Formula  System  Method  Remark  Smallest-magnitude principal value of the ⁸⁹Y hyperfine tensor [MHz]  ⁸⁹Y HFC principal value (middle in magnitude) [MHz]  Largest-magnitude principal value of the ⁸⁹Y hyperfine tensor [MHz]
C-type O<sub>3</sub>Y<sub>2</sub>  H<sub>i</sub>-H<sub>i</sub> complex, charge -1, spin 1/2, about C3 symmetry, nucleus: Y with 6 O at 2.26 to 2.32 Å and 1 H at 2.46 Å, 2.46 Å from the atom with the most spin, mean of 3 alike  DFT-HSE06  this charge is never the stable one; the isotropic part lacks core polarization  7.35  7.95  8.04